Calculated properties

At the HSE06 level, defect complex V_O + 2 H near the heterointerface of an amorphous Al<sub>2</sub>O<sub>3</sub> film on amorphous InGa<sub>3</sub>Zn<sub>2</sub>O<sub>8</sub> (within non-crystalline Al<sub>2</sub>O<sub>3</sub>, 5.2 Å from interface no. 1) (remark: one site in one model; a metastable level; this method missed its lab check) shows a thermodynamic transition level ε(+1/0) relative to the valence band maximum of amorphous InGa<sub>3</sub>Zn<sub>2</sub>O<sub>8</sub> of 2.03 eV. At the TASK level, hydrogen interstitial close to the amorphous HfO<sub>2</sub>/amorphous InGa<sub>3</sub>Zn<sub>2</sub>O<sub>8</sub> interface (depth of 0.9 Å in amorphous InGa<sub>3</sub>Zn<sub>2</sub>O<sub>8</sub> from interface 1, 1 O neighbor(s) in charge state +1, 1 O neighbor(s) in charge state -1) (remark: one site in one model; one charge is only metastable; includes a wider rearrangement of the stack; the H stays a proton, with its electrons on the stack's own atoms; the same calculation in HSE06 missed its lab check) shows a thermodynamic transition level ε(+1/0) relative to the valence band maximum of amorphous InGa<sub>3</sub>Zn<sub>2</sub>O<sub>8</sub> of 4.39 eV.